DFT results

At the DFT-r2SCAN level, the (001) facet of ReNb7Ta7IrO40 [P1, No. 1] shows an E_surf of 0.73 J/m².
At the DFT-r2SCAN level, Sc3Mn18Sn19 [C2/m] shows a net magnetic moment μ of 0.00 μ_B/atom.